Computed values

| formula | case | functional | remark | result |
|---|---|---|---|---|
| ferroelectric orthorhombic HfO2 | H interstitial neighboring Sc replacing Hf, charge -1, spin 1/2, about C1 symmetry, nucleus: Hf with 7 O at 2.05 to 2.22 Å, 4.68 Å from the atom with the most spin | DD-PBE0 on HSE06 geometries | hardly checked against measurements for such a metal; this charge is never the stable one; the electron may be partly the host's own; the orbital term is left out, and may be large; the isotropic part lacks core polarization | A_iso(¹⁷⁷Hf) 32.6 MHz; dipolar ¹⁷⁷Hf hyperfine coupling constant T (A∥ = a_iso + 2T) 0.90 MHz |
| gaseous InCl(NEtMe) | name: chloro(ethylmethylamido)indium | G0W0@ωB97X-D3(BJ)//ωB97X-D3(BJ) | not checked against measurements | IE of occupied level 7, numbered from the top with degenerate levels merged 11.1 eV; IE of occupied level 8, numbered from the top with degenerate levels merged 12.6 eV; IE of occupied level 9, numbered from the top with degenerate levels merged 13.1 eV; IE of occupied level 10, numbered from the top with degenerate levels merged 13.3 eV; IE of occupied level 11, numbered from the top with degenerate levels merged 13.4 eV; IE of occupied level 12, numbered from the top with degenerate levels merged 13.9 eV |
| the reaction Al(N(CH3)2)3* → Al(N(CH3)2)2* + N(CH3)2* on Al/Ni-terminated NiAl(110) precovered with 1.2 iPr-amd per nm² | 1.64 nm² cell, iPr-amd: N,N'-diisopropylacetamidinate | r2SCAN+rVV10//rev-vdW-DF2 | the same calculation in rev-vdW-DF2 missed its lab check on clean surfaces' barriers; any barrier to entering the layer is left out | transition-state energy relative to the gas-phase reactant -1.01 eV |
| regular Si atom (as a self-trapping site) near the interface of HfO2/SiO2 on Si0.75Ge0.25(001) strained to Si | 0.2 Å into the amorphous HfO2 from interface 2, the first interface of SiO2 with HfO2, at a site bonded to 4 O | HISS | one site in one model; shallow levels aren't counted | charge state with the lowest formation energy at every Fermi level in the Si0.75Ge0.25 gap 0.00 e |
| CoSi2(111)/wurtzite AlN(000-1) coincidence interface with Si and N terminations respectively, Cu on a Si site | one solute atom per 1.10 nm², matched at 9:13 surface cells, rotated by 13.9°, AlN strained by 0.7% and 0.7% | r²SCAN | not checked against measurements; an idealized interface, with no sites tried inside the AlN | minimum segregation energy over all sites, relative to a substitutional site in bulk CoSi2 (negative if bound) -1.30 eV |
| antipolar Pbca phase of Hf0.5Zr0.5O2 with Er substituted on 6.25% of the cation sites and 1.56% of the O sites vacant for charge compensation | clamped to the polar phase's (001) plane at -2% biaxial strain, in its own lowest orientation, one quasi-random Hf15Zr15Er2O63 cell | GGA-PBEsol | not checked against measurements | energy relative to the polar orthorhombic Pca2_1 film -39.8 meV per formula unit |
| antiferrodistortive SrTiO3 | Ru replacing Ti, charge -1, spin 1/2, about C4h symmetry, nucleus: Ti with 6 O at 1.90 to 1.99 Å, 3.88 Å from the atom with the most spin, mean of 4 alike | HSE | hardly checked against measurements for such a metal; some of the distortion may be the host's own | isotropic part of the ⁴⁷Ti hyperfine tensor 0.91 MHz; dipolar hyperfine constant T for ⁴⁷Ti (A∥ = a_iso + 2T) 0.19 MHz |
| a Ge dangling bond (backed by two Si and one Ge) near the interface of SiO2 on relaxed Si0.5Ge0.5(001) | 0.5 Å into the Si0.5Ge0.5 from interface 2, total charge -1, reaction: Ge-H + H in a bond of the channel → bare Ge + H2 | r2SCAN + transition-state theory with a kT/h prefactor | one path at one site in one model; the bonds that change differ from those named; may include a change elsewhere in the stack; the same calculation in HSE06 missed its lab check | base-10 logarithm of the zero-point-corrected forward rate in s⁻¹ at 125 °C 1.9; base-10 logarithm of the zero-point-corrected forward rate in s⁻¹ at 400 °C 6.6; log10 of the ZPE-corrected reverse rate constant in s⁻¹ at 125 °C -4.5; log10 of the ZPE-corrected reverse rate constant in s⁻¹ at 400 °C 2.8 |
| TiI4* dissociation to TiI3* + I* over Al-precovered, Al-terminated Al3Ti(110) (17.1 adatoms/nm²) | 1.4 nm² cell | harmonic transition-state theory on rev-vdW-DF2 | this method missed its lab check on clean surfaces' barriers; an adsorbed state may be short-lived; it may split as it lands; the saddle has no imaginary mode on a rigid slab; may be too fast, as any rise to the separated fragments isn't counted | log10 of the forward rate constant in s⁻¹ at 200 °C 12.0; log10 of the forward rate constant in s⁻¹ at 300 °C 12.1; log10 of the forward rate constant in s⁻¹ at 400 °C 12.1 |
| one Al adatom at the A step of Mg(0001), the step with a square microfacet | - | transition-state theory on RPBE with r2SCAN+rVV10's prefactor | the same calculation in r2SCAN+rVV10 missed its lab check on barriers; the adatom is metastable, as it's lower once it enters or rearranges the surface | hopping rate per path along the step edge, at its foot, at 25 °C 89000 s⁻¹; hopping rate per path along the step edge, at its foot, at 100 °C 3.3e+06 s⁻¹; hopping rate per path along the step edge, at its foot, at 250 °C 2e+08 s⁻¹; hopping rate per path along the step edge, at its foot, at 400 °C 1.9e+09 s⁻¹ |
| third intermediate of the wet etch of SiCN by aqueous H3PO4, for cleavage of the Si-N bond of the cluster SiF3-N(CH3)2 | 3 further explicit waters, etchant at 1 mol/L, associative path; at this point: adduct | ωB97M-V/SMD//B3LYP-D4 | - | Si-N Wiberg bond order (bond to the leaving group) 0.43; central Si atomic charge (IAO) 1.92 e; leaving-nitrogen IAO charge -0.47 e |
| wurtzite GaN with Be on 4.17% of the cation sites and Zr on 4.17% of the cation sites | stress-free, one quasi-random Ga44Be2Zr2N48 cell, uniform polarization reversal through the layered hexagonal structure | r2SCAN+rVV10 | - | average relative displacement of anions and cations on polarization reversal 1.264 Å; effective charge of an anion over its travel -2.97 e |